When an O atom (bonded to 3 In; 3.28 Å from the defect) at an O vacancy holding one H (charge +1; as H on metal; the missing O was bonded to 3 In; nearest metals In at 2.2 Å, In at 2.2 Å, In at 3.0 Å, Zn at 3.2 Å and In at 3.7 Å) in low-density non-crystalline InGaZnO4 (mass density 4.75 g/cm³) is calculated with r2SCAN meta-GGA (remark: not checked against measurements; a learned potential made the glass; without the cell's charged background, about 0.2 eV higher per unit of positive charge; with the core hole its sign may differ), the initial-state oxygen 1s core-electron binding energy minus its mean value in the film without defects is 0.11 eV and the O 1s binding energy shift in the initial-state approximation, relative to the same atom without the defect is 0.18 eV. We ran r2SCAN meta-GGA on an O atom (bonded to 2 Ga and 1 Zn; 2.90 Å from the defect) at interstitial H (charge -1; as H on metal; nearest metals Zn at 1.5 Å, Zn at 1.9 Å, Zn at 2.3 Å, In at 2.7 Å and Zn at 3.3 Å) in a-In–Ga–Zn–O with cation ratio In:Ga:Zn = 2:1:2 (remark: not checked against measurements; a learned potential made the glass; usually not the lowest form at this charge; includes a lasting rearrangement of the glass; without the cell's charged background, about 0.2 eV higher per unit of positive charge; with the core hole its sign may differ) and found that its initial-state oxygen 1s core-electron binding energy minus its mean value in the film without defects is 0.01 eV and its O 1s binding energy shift in the initial-state approximation, relative to the same atom without the defect is 0.10 eV. We ran r2SCAN meta-GGA on an O atom (bonded to 3 Ga; 3.18 Å from the defect) at an O vacancy holding one H (charge +1; as H on metal; the missing O was bonded to 2 Ga and 1 Zn; nearest metals Zn at 1.9 Å, Ga at 2.1 Å, Ga at 2.2 Å, Ga at 3.2 Å and Zn at 3.2 Å) in amorphous Ga-Zn oxide (Ga:Zn = 1:1) (remark: not checked against measurements; a learned potential made the glass; without the cell's charged background, about 0.2 eV higher per unit of positive charge; with the core hole its sign may differ) and found that its initial-state oxygen 1s core-electron binding energy minus its mean value in the film without defects is 0.09 eV and its O 1s binding energy shift in the initial-state approximation, relative to the same atom without the defect is -0.16 eV. When an O atom (bonded to 1 In, 2 Ga and 1 Zn; to 1 In and 2 Ga without the defect; 3.02 Å from the defect) at interstitial H (charge -1; as H on metal; nearest metals Zn at 1.7 Å, In at 1.9 Å, Ga at 2.9 Å, Zn at 3.4 Å and Zn at 3.5 Å) in a-In–Ga–Zn–O with cation ratio In:Ga:Zn = 1:1:2 is calculated with r2SCAN meta-GGA (remark: not checked against measurements; a learned potential made the glass; usually not the lowest form at this charge; without the cell's charged background, about 0.2 eV higher per unit of positive charge; with the core hole its sign may differ), the initial-state oxygen 1s core-electron binding energy minus its mean value in the film without defects is 1.10 eV and the O 1s binding energy shift in the initial-state approximation, relative to the same atom without the defect is 0.33 eV. We ran r2SCAN meta-GGA on an O atom (bonded to 3 In and 1 Zn; 2.86 Å from the defect) at an O vacancy (charge 0; the missing O was bonded to 2 In and 2 Zn; nearest metals Zn at 1.7 Å, In at 2.0 Å, Zn at 2.3 Å, In at 2.5 Å and In at 3.2 Å) in a-In–Ga–Zn–O with cation ratio In:Ga:Zn = 3:1:2 (remark: not checked against measurements; a learned potential made the glass; it may ionize in a larger cell; with the core hole its sign may differ) and found that its initial-state oxygen 1s core-electron binding energy minus its mean value in the film without defects is 0.08 eV and its O 1s binding energy shift in the initial-state approximation, relative to the same atom without the defect is -0.03 eV. When an O atom (bonded to 2 In and 1 Ga; 3.39 Å from the defect) at an O vacancy holding one H (charge +1; as H on metal; the missing O was bonded to 2 In and 2 Ga; nearest metals Ga at 1.8 Å, Ga at 2.0 Å, In at 2.3 Å, In at 2.4 Å and Ga at 3.4 Å) in a-In–Ga–Zn–O with cation ratio In:Ga:Zn = 4:1:1 is calculated with r2SCAN meta-GGA (remark: not checked against measurements; a learned potential made the glass; without the cell's charged background, about 0.2 eV higher per unit of positive charge; with the core hole its sign may differ), the initial-state oxygen 1s core-electron binding energy minus its mean value in the film without defects is -0.69 eV and the O 1s binding energy shift in the initial-state approximation, relative to the same atom without the defect is 0.22 eV. We ran r2SCAN meta-GGA on an O atom (bonded to 1 In and 2 Ga; 2.03 Å from the defect) at interstitial H (charge -1; as a hydroxyl; nearest metals Ga at 2.3 Å, In at 2.7 Å, Ga at 2.9 Å, In at 2.9 Å and Ga at 2.9 Å) in amorphous In-Ga-Zn oxide (In:Ga:Zn = 2:2:1) (remark: not checked against measurements; a learned potential made the glass; metals trap two of the electrons, and in HSE06 such forms are almost never as stable as charge +1; without the cell's charged background, about 0.2 eV higher per unit of positive charge; with the core hole its sign may differ) and found that its initial-state oxygen 1s core-electron binding energy minus its mean value in the film without defects is -0.07 eV and its O 1s binding energy shift in the initial-state approximation, relative to the same atom without the defect is 0.14 eV. We ran r2SCAN meta-GGA on an O atom (bonded to 2 In and 1 Ga; 3.05 Å from the defect) at interstitial H (charge -1; as H on metal; nearest metals In at 1.7 Å, Zn at 2.3 Å, Ga at 3.0 Å, In at 3.4 Å and In at 3.4 Å) in a-In–Ga–Zn–O with cation ratio In:Ga:Zn = 2:1:1 (remark: not checked against measurements; a learned potential made the glass; usually not the lowest form at this charge; without the cell's charged background, about 0.2 eV higher per unit of positive charge; with the core hole its sign may differ) and found that its initial-state oxygen 1s core-electron binding energy minus its mean value in the film without defects is -0.29 eV and its O 1s binding energy shift in the initial-state approximation, relative to the same atom without the defect is -0.10 eV.